formula & system & method & remark & E$_{seg}$ at the most stable site (reference: most stable site in bulk Rh, negative = bound) [eV] \\
\hline
Ag at the Σ5 (001) twist grain boundary in fcc Rh & 1.38 solute atoms per nm² & RPBE & the same calculation in r2SCAN missed its lab check & -0.67 \\